Simulation summary

hexagonal AlN [P6<sub>3</sub>mc, hexagonal], C interstitial at an a-type TED, Burgers vector 1/3⟨11-20⟩, line along [0001], glide plane (1-100), core structure: 4 ring, one defect per 10.0 Å of line by r2SCAN (remark: not checked against measurements) → transition level above the bulk valence band (0/-1, in the bulk) 3.11 eV, transition level above the bulk valence band (-1/-2, in the bulk) 3.68 eV
antiferrodistortive SrTiO<sub>3</sub>, strontium vacancy, net spin 1 μB at charge -1 and 0 μB at charge -2 by HISS (remark: one charge is never the lowest (negative U); depends on the cell's size; may include a distortion of the host itself; from an extrapolated curve; such barriers missed their lab check, and real ones can be far lower) → Marcus capture barrier (electron capture at charge -1) 0.51 eV, classical capture barrier from the configuration-coordinate curves (hole capture at charge -2) 0.10 eV, Marcus capture barrier (hole capture at charge -2) 0.09 eV
amorphous Ga<sub>2</sub>O<sub>3</sub>, O atom (bonded to 3 Ga; 3.80 Å from the defect) at an O vacancy (charge +2; the missing O was bonded to 3 Ga; nearest metals Ga at 2.0 Å, Ga at 2.2 Å, Ga at 2.6 Å, Ga at 3.1 Å and Ga at 3.4 Å) by r2SCAN (remark: such values missed their lab check; a learned potential made the glass) → quadrupole coupling C_Q of ¹⁷O 5.81 MHz, field-gradient asymmetry η 0.51
zinc-blende ZnS(110) with one H<sub>2</sub>S per top-layer Zn, one third dissociated to SH + H, surface S atom (bonded to 2 H and Zn; donating an H bond to Br, donating an H bond to S; level with the adsorbate-free surface's top heavy atom) beside reacted HBr (split into Br (on Zn) and H (on S)), coverage 0.82 per nm² by r²SCAN+rVV10 (remark: the surface is metastable, as it has a lower form; other products may be lower) → shortest bond length S-H 1.37 Å, longest bond length S-H 1.39 Å, bond length S-Zn 2.40 Å, hydrogen-bond length from H to its acceptor (donated to S) 2.37 Å, hydrogen-bond length from H to its acceptor (donated to Br) 2.23 Å
carbon in place of silicon close to where SiO<sub>2</sub> meets the polar surfaces of the 4H polytype of SiC, 1.4 Å into the 4H-SiC from interface 2, the C face, (000-1), of 4H-SiC against SiO2 by r2SCAN (remark: one site in one model; includes a wider rearrangement of the stack; the same calculation in HSE06 missed its lab check) → transition level above valence band of 4H-SiC (+2/0) 0.19 eV
HfZrO4 [Pc], Ti on Hf's site, net spin 2 μB at charge +2 and 1 μB at charge +1 by DD-r²SCAN (remark: the same atoms are lower as another defect; the host itself traps this carrier about as well) → transition level above valence band (+2/+1) 0.82 eV, transition level below conduction band (+2/+1) 5.51 eV
CH<sub>2</sub>CHCHC* → CHCHCHC* + H* step on the (101) face of Al/Cu-terminated θ-CuAl<sub>2</sub> by harmonic transition-state theory on optB88-vdW//rev-vdW-DF2 (remark: the same calculation in rev-vdW-DF2 missed its lab check on barriers; the surface itself rearranges) → log10 of the forward rate constant in s⁻¹ (200 °C) 3.7, log10 of the forward rate constant in s⁻¹ (300 °C) 5.4, log10 of the forward rate constant in s⁻¹ (400 °C) 6.6
orthorhombic Ni<sub>2</sub>Si [Pnma, orthorhombic], copper impurity atoms dissolved, rich limits set by the pure elements or spontaneous vacancies, ignoring other compounds by optB86b-vdW on r²SCAN geometries (remark: not checked against measurements) → equilibrium activation energy of diffusion as an interstitial, from its most stable site (Ni-rich) 4.23 eV, equilibrium activation energy of diffusion as an interstitial, from its most stable site (Si-rich) 3.91 eV